First-principles data

Within r2SCAN, CrN [P63/mmc] (-3% uniaxial strain along [1-100]) is found to have a unit-cell parameter a of 2.632 Å, a lattice parameter c of 10.33 Å, a theoretical density of 6.947 g/cm3, an average nearest-neighbour interatomic distance of 1.984 Å, a shortest Cr nearest-neighbour distance of 1.977 Å and a largest Cr–ligand distance in the first coordination shell of 2.021 Å. Measurements on unstrained CrN (NaCl type, Fm-3m) find a density of 6.1 g/cm³ (X-ray density, X-ray powder diffraction).
Within HSE06, Zn₄S₂SeTe [Pm, #6] is found to have a unit-cell parameter a of 6.581 Å, a b-axis length of 4.012 Å, a lattice parameter c of 6.943 Å, a theoretical density of 4.821 g/cm3, an average nearest-neighbour interatomic distance of 2.402 Å and a cell angle beta (conventional cell) of 90.01 deg.
PdZrF₆ [R3̄, #148] (at a pressure of 3 GPa) was studied in r2SCAN, where its unit-cell parameter a equals 5.007 Å, its lattice parameter c equals 14.87 Å, its theoretical density equals 4.809 g/cm3, its average nearest-neighbour interatomic distance equals 2.030 Å, its shortest Zr nearest-neighbour distance equals 2.015 Å and its largest Zr–ligand distance in the first coordination shell equals 2.015 Å.
C2N2 [Pbca] (-1% biaxial strain in the (001) plane) was studied in HSE06+D3, where its unit-cell parameter a equals 6.082 Å, its b-axis length equals 7.098 Å, its lattice parameter c equals 6.398 Å, its theoretical density equals 1.252 g/cm3, its average nearest-neighbour interatomic distance equals 1.153 Å and its shortest N nearest-neighbour distance equals 1.153 Å.
AgPtAu₆ [I4/mmm, #139] ((110) plane strained biaxially by +2.25%) was studied in r2SCAN, where its unit-cell parameter a equals 4.138 Å, its lattice parameter c equals 16.32 Å, its theoretical density equals 17.67 g/cm3, its average nearest-neighbour interatomic distance equals 2.847 Å, its shortest Ag nearest-neighbour distance equals 2.847 Å and its largest Ag–ligand distance in the first coordination shell equals 3.004 Å.
CsBrF6 [R-3m] (+1.5% uniaxial strain along [0001]) was studied in HSE06, where its unit-cell parameter a equals 5.834 Å, its lattice parameter c equals 16.29 Å, its theoretical density equals 3.391 g/cm3, its average nearest-neighbour interatomic distance equals 2.049 Å, its shortest Cs nearest-neighbour distance equals 3.346 Å and its largest Cs–ligand distance in the first coordination shell equals 3.346 Å.
In₃Al₂As₂Sb₃ [R3m, #160] was studied in r2SCAN, where its unit-cell parameter a equals 4.384 Å, its lattice parameter c equals 54.21 Å, its theoretical density equals 5.043 g/cm3, its average nearest-neighbour interatomic distance equals 2.662 Å, its shortest Sb nearest-neighbour distance equals 2.662 Å and its largest Sb–ligand distance in the first coordination shell equals 2.807 Å.
FeCoAl₂ [P4/mmm, #123] (ordered P4/mmm structure with 67% unlike-atom pairs) was studied in PBEsol, where its unit-cell parameter a equals 2.840 Å, its lattice parameter c equals 5.635 Å, its theoretical density equals 6.166 g/cm3 and its average nearest-neighbour interatomic distance equals 2.453 Å.
CdI2-type titanium(IV) telluride ((112̄0) plane strained biaxially by -3%) was studied in r²SCAN+D3(BJ), where its unit-cell parameter a equals 3.705 Å, its lattice parameter c equals 6.361 Å, its theoretical density equals 6.513 g/cm3, its average nearest-neighbour interatomic distance equals 2.723 Å, its shortest Ti nearest-neighbour distance equals 2.723 Å and its largest Ti–ligand distance in the first coordination shell equals 2.757 Å. Experimentally, unstrained TiTe2 (CdI2 type, P-3m1) has a = 3.764 Å (X-ray diffraction). Experimentally, unstrained TiTe2 (hexagonal, P-3m1) has a density of 6.34 g/cm³.
Within PBEsol, TaTiMn₄B₂ [Amm2, #38] is found to have a unit-cell parameter a of 6.598 Å, a b-axis length of 2.924 Å, a lattice parameter c of 8.725 Å, a theoretical density of 9.276 g/cm3, an average nearest-neighbour interatomic distance of 2.157 Å and a shortest B nearest-neighbour distance of 2.084 Å.
In6TaVO8 [Pmm2] (-0.8% biaxial strain in the (001) plane) was studied in HSE06, where its unit-cell parameter a equals 5.878 Å, its b-axis length equals 7.816 Å, its lattice parameter c equals 6.898 Å, its theoretical density equals 5.495 g/cm3, its average nearest-neighbour interatomic distance equals 2.007 Å and its shortest Ta nearest-neighbour distance equals 1.842 Å.
PtCuPTe₂ [Cmc2₁, #36] was studied in r2SCAN, where its unit-cell parameter a equals 3.987 Å, its b-axis length equals 17.34 Å, its lattice parameter c equals 6.252 Å, its theoretical density equals 8.375 g/cm3, its average nearest-neighbour interatomic distance equals 2.485 Å and its shortest Te nearest-neighbour distance equals 2.489 Å.
Within HSE06, Sn₂ZrPbO₆ [P4mm, #99] (at a pressure of 5 GPa) is found to have a unit-cell parameter a of 4.069 Å, a lattice parameter c of 8.221 Å, a theoretical density of 7.709 g/cm3, an average nearest-neighbour interatomic distance of 2.108 Å, a shortest Zr nearest-neighbour distance of 1.983 Å and a largest Zr–ligand distance in the first coordination shell of 2.168 Å.
SmGd₂AlN [P4/mmm, #123] was studied in PBEsol, where its unit-cell parameter a equals 4.795 Å, its lattice parameter c equals 4.850 Å, its theoretical density equals 7.532 g/cm3 and its average nearest-neighbour interatomic distance equals 2.602 Å.
TiNiAl₆ [C2/m, #12] (at a pressure of 5 GPa) was studied in r2SCAN, where its unit-cell parameter a equals 8.908 Å, its b-axis length equals 3.859 Å, its lattice parameter c equals 7.172 Å, its theoretical density equals 3.925 g/cm3, its average nearest-neighbour interatomic distance equals 2.590 Å and its shortest Ti nearest-neighbour distance equals 2.691 Å.
Within r²SCAN+D3(BJ), Cu₂VSeS₃ [Cm, #8] is found to have a unit-cell parameter a of 7.560 Å, a b-axis length of 7.702 Å, a lattice parameter c of 5.010 Å, a theoretical density of 4.023 g/cm3, an average nearest-neighbour interatomic distance of 2.209 Å and a cell angle beta (conventional cell) of 92.05 deg.